NaLuO2 (R-3m)
functional: r²SCAN+rVV10
ρ: 7.41 g/cm³
decomposition energy ΔEd (compound minus competing phases): -144 meV/atom
energy of cohesion: 5.97 eV per atom

LiLaPtSn (F-43m)
functional: PBE
ρ: 9.00 g/cm³
energy of cohesion: 4.47 eV per atom